crystal, space group, system, method, remark, n at 589 nm including e–h interaction, experiment
fluorite-type strontium difluoride, -, started as Pnma, HSE06+BSE, doubtful: a label or description may not fit the structure that was computed, 1.567, "refractive index = 1.442 (C1, at 589 nm)"
Y2O2ClI, P4mm, -, HSE06+BSE, -, 2.165, -
trigonal ordered Mg0.5Zn0.5O, "P-3m1, no. 164", at 10 GPa, HSE06+BSE, -, 1.920, -
monoclinic SnGeSi2O8, "P2/m, no. 10", -, HSE06+BSE, -, 1.900, -
cubic Ba2ZrHfO6, "Fm-3m, no. 225", -, G0W0+BSE, -, 2.195, -
davemaoite (monocalcium silicate), "Pm-3m, no. 221", -, HSE06+BSE, -, 1.941, CaSiO3 (phase not stated): refractive index = 1.63 (powder)
ScSbO4, Cmmm, "+1.6% uniaxial strain along [010], other dimensions held", HSE06+BSE, -, 2.060, -
monoclinic SrGeAs2O8, "C2/m, no. 12", on the lattice of BaGeAs2O8, G0W0+BSE, -, 1.761, -